With ωB97M-V//r2SCAN+rVV10, we obtain for TiCl4 adsorbed on a full inhibitor layer of acetylacetone (enol) (bound by Hacac + NH2* → C5H7O2* + NH3; 3.4 per nm²) on amorphous Si₃N₄ with 4.3 NH₂ and 4.3 NH per 100 Å² of surface (1.16 nm² cell) (remark: not checked against measurements; one patch of a glass that a learned potential made; the slab has a lower form) a molecular ΔE_ads (negative for binding) of -1.01 eV.
Calculations on HfCl4 adsorbed on a full inhibitor layer of 3-hexyne (bound by hexyne → C6H9* + ½ H2; 2.8 per nm²) on TiN (100), bare (1.78 nm² cell) with optB88-vdW//r2SCAN+rVV10 (remark: not checked against measurements; its electronic state is in doubt) yield a molecular ΔE_ads (negative for binding) of -0.55 eV.
With rev-vdW-DF2//r2SCAN+rVV10, we obtain for H2O adsorbed on a full inhibitor layer of pyrrole (bound by pyrrole + OH* → C4H4N* + H2O; 3.3 per nm²) on amorphous HfO₂ surface with an OH density of 6.7 nm⁻² (1.19 nm² cell) (remark: r2SCAN+rVV10 missed its lab check on layers' densities and losses; one patch of a glass that a learned potential made) a molecular ΔE_ads (negative for binding) of -0.93 eV.
With rev-vdW-DF2//r2SCAN+rVV10, we obtain for bis(cyclopentadienyl)dihydridomolybdenum adsorbed on a full inhibitor layer of acetylacetone (enol) (bound by Hacac → C5H7O2* + ½ H2; 3.3 per nm²), less one molecule per cell, on bare molybdenum(110) (1.54 nm² cell) (remark: not checked against measurements) a molecular ΔE_ads (negative for binding) of -0.69 eV.
Calculations on tetrakis(dimethylamido)molybdenum adsorbed on a full inhibitor layer of butanethiol (bound by BuSH → C4H9* + S* + ½ H2; 2.7 per nm²), less one molecule per cell, on bare W(110) (1.48 nm² cell) with optB88-vdW//r2SCAN+rVV10 (remark: not checked against measurements; it binds more strongly between the inhibitors; its electronic state is in doubt) yield a molecular ΔE_ads (negative for binding) of -1.39 eV.
With r2SCAN+rVV10, we obtain for MoOCl4 adsorbed on a full inhibitor layer of aniline (bound by aniline + OH* → C6H6N* + H2O; 4.5 per nm²) on amorphous Al₂O₃ surface with an OH density of 7.2 nm⁻² (1.11 nm² cell) (remark: not checked against measurements; one patch of a glass that a learned potential made; the adsorbed precursor is ionized, so this holds only at about one per cell; the slab has a lower form) a molecular ΔE_ads (negative for binding) of -0.77 eV.
With optB88-vdW//r2SCAN+rVV10, we obtain for RuO4 adsorbed on a full inhibitor layer of butyltrihydroxysilane (bound by Si(nBu)(OH)3 + H* → SiC4H11O2* + H2O; 2.8 per nm²) on amorphous SiO₂ surface with an OH density of 4.1 nm⁻² (1.45 nm² cell) (remark: not checked against measurements; one patch of a glass that a learned potential made; the slab has a lower form) a molecular ΔE_ads (negative for binding) of -0.51 eV.
Calculations on tetrakis(dimethylamido)hafnium adsorbed on a full inhibitor layer of 1-hexyne (bound by BuCCH → C6H9* + ½ H2; 6.1 per nm²) on bare copper(111) (1.48 nm² cell) with r2SCAN+rVV10 (remark: not checked against measurements) yield a molecular ΔE_ads (negative for binding) of -0.47 eV.
Calculations on HfI4 adsorbed on bare TiSi₂(001) in the C54 phase (1.57 nm² cell) with rev-vdW-DF2//r2SCAN+rVV10 (remark: not checked against measurements; the slab has a lower form) yield a molecular ΔE_ads (negative for binding) of -4.61 eV.
Calculations on bis(ethylcyclopentadienyl)ruthenium adsorbed on a full inhibitor layer of trimethoxy(propyl)silane (bound by Si(nPr)(OMe)3 + H* → SiC5H13O2* + CH4O; 1.6 per nm²) on amorphous Ta₂O₅ surface with an OH density of 4.7 nm⁻² (1.27 nm² cell) with rev-vdW-DF2//r2SCAN+rVV10 (remark: not checked against measurements; one patch of a glass that a learned potential made; the slab has a lower form) yield a molecular ΔE_ads (negative for binding) of -0.85 eV.
Calculations on acetic acid adsorbed on bare ruthenium(0001) (1.01 nm² cell) with rev-vdW-DF2//r2SCAN+rVV10 (remark: this method missed its lab check on desorption) yield a molecular ΔE_ads (negative for binding) of -0.92 eV.
With rev-vdW-DF2//r2SCAN+rVV10, we obtain for H2O adsorbed on a full inhibitor layer of bis(dimethylamino)dimethylsilane (bound by SiMe2(NMe2)2 + H* → SiC4H12N* + C2H7N; 2.3 per nm²) on m-ZrO₂(1̄11) hydroxylated with 4.5 bridging OH nm⁻² (1.33 nm² cell) (remark: r2SCAN+rVV10 missed its lab check on layers' densities and losses) a molecular ΔE_ads (negative for binding) of -0.89 eV.
Calculations on butylphosphonic acid adsorbed on amorphous MoO₃ with 4.1 OH/nm² (model of the native oxide on Mo) (1.46 nm² cell) with ωB97M-V//r2SCAN+rVV10 (remark: not checked against measurements; one patch of a glass that a learned potential made) yield a molecular ΔE_ads (negative for binding) of -1.63 eV.
Calculations on (dimethylamino)trimethylsilane adsorbed on amorphous InGaZnO₄ surface with an OH density of 6.9 nm⁻² (1.16 nm² cell) with optB88-vdW//r2SCAN+rVV10 (remark: not checked against measurements; one patch of a glass that a learned potential made; the slab has a lower form) yield a molecular ΔE_ads (negative for binding) of -1.16 eV.
Calculations on tricarbonyl(trimethylenemethane)ruthenium adsorbed on a full inhibitor layer of pyridine (bound by pyridine + H* → C5H6N*; 1.4 per nm²) on amorphous TiO₂ surface with an OH density of 4.1 nm⁻² (1.46 nm² cell) with optB88-vdW//r2SCAN+rVV10 (remark: not checked against measurements; one patch of a glass that a learned potential made; the reference layer relaxed to a lower form) yield a molecular ΔE_ads (negative for binding) of -0.86 eV.